DFT results

1. hydroxylated m-HfO₂(1̄11) with terminal and bridging OH coverages of 2.3 and 2.3 nm⁻², surface O atom (bonded to H and Hf, and to Si of the adsorbate; 0.2 Å above the adsorbate-free surface's top heavy atom) beside intact adsorbed SiMe2Cl2, at a coverage of 0.76/nm²: r2SCAN on r2SCAN+rVV10 geometries (remark: partly dissociated, with a bond stretched by over 18%; at best metastable, as a reacted form is lower) Bader charge of O (ground state) -1.48 e, Bader charge of O (with the core hole, counting its charge) -0.94 e